## Mn at the (11-23)[1-100] symmetric tilt grain boundary in hcp Ru, 1.21 solute atoms/nm²
DFT-PBEsol results
remark: the same calculation in r2SCAN missed its lab check
segregation energy at the most favorable segregation site, referenced to the lowest-energy bulk Ru site (negative means segregation is favorable): -0.20 eV